Computed values

[HSE06] h-boron nitride, H–N defect pair (H_i–N_B) (remark: the host may rearrange around N_B–H_i(-1)): pair binding energy (positive means attraction) for N_B^0 + H_i^- → (N_B-H_i)^- = 1.14 eV
[r2SCAN with HSE06 band edges] H5PdRb3 (space group P4/mbm), H vacancy (V_H), site 2b at 0 0 0.5 (remark: further charges may be stable): (+/0) CTL above the VBM = 2.56 eV, (+/0) CTL below the CBM = 1.24 eV, (0/-) CTL above the VBM = 3.57 eV, (0/-) CTL below the CBM = 0.23 eV
[r2SCAN with HSE06 band edges] BiLuO3 (space group C2/c), Cl substituting for O (Cl_O), site 8f at 0.17 0.46 0.37, in the growth that favours it most: formation energy at the VBM for charge state +1 = -0.40 eV, formation energy at the VBM for charge state 0 = 2.81 eV, formation energy at the VBM for charge state -1 = 6.51 eV
[DD-RSH-CAM] olivine-type Mg2Se4Si, Si-on-Mg antisite defect (Si_Mg), site 4a at 0 0 0: (2+/+) CTL above the VBM = 1.30 eV, (2+/+) CTL below the CBM = 2.27 eV, (+/0) CTL above the VBM = 1.51 eV, (+/0) CTL below the CBM = 2.06 eV